According to DFT (r2SCAN), the scandium–calcium complex (Sc_Al–Ca_Al) in w-aluminium nitride (charge -1, atom: Sc with 5 N at 2.00 to 2.89 Å, part of the defect) has a QTAIM atomic charge of Sc in the ground state of 1.82 e.